Calculated properties

crystal & space group & theory & electronic DOS in a window of about ±0.4 eV centered on the Fermi energy [states/eV per atom] & spin polarisation in the vicinity of the Fermi level [%] & maximum spin magnetic moment on a single atom [μB] \\
\hline
Fe4Pt4Ni5 & P-1 & WC & 0.857 & -51.00 & 2.994 \\